Calculated properties

r2SCAN on r2SCAN+rVV10 geometries gives a surface Ti atom (bonded to 3 O, and to 2 F and Cl of the adsorbate; 1.2 Å above the adsorbate-free surface's top heavy atom) beside reacted ClF3 (split into Cl (on Ti), 2 × F (on Ti) and HF (with H from the slab, with no bond to the surface)) on TiN(111), with a full layer of O in the places of the next N, and H on one O in three (coverage 1.08 per nm²) (remark: an idealized termination; other products may be lower) an atoms-in-molecules (AIM) charge on Ti in the ground state of 2.33 e and a final-state partial charge on Ti from Bader analysis, including the charge of the core hole of 1.98 e.
DFT (r2SCAN) predicts that a Ti atom (bonded to 2 O at 1.85 to 2.20 Å and 4 N at 2.07 to 2.15 Å; bonded to the added O; in the electrode's outer plane) at O on N's site (in the electrode's outer plane) in a stack of amorphous HfO2 between TiN(001) electrodes with 5.2 more O per nm² (remark: one small model of the interface; the stack has a lower, rebuilt form) has a titanium net charge from Bader partitioning of the ground-state density of 2.04 e.
r2SCAN on r2SCAN+rVV10 geometries predicts that a surface Ti atom (bonded to 8 Si, and to 2 N of the adsorbate; 1.8 Å below the adsorbate-free surface's top heavy atom) beside intact adsorbed N2 on bare, unpassivated (001) surface of the C54 polymorph of TiSi2 (adsorbed at an areal density of 0.64/nm²) (remark: the thin slab distorts; the surface is metastable, as it has a lower form; a bond of the surface opens) has an atoms-in-molecules (AIM) charge on Ti in the ground state of 1.37 e and a final-state partial charge on Ti from Bader analysis, including the charge of the core hole of 0.96 e.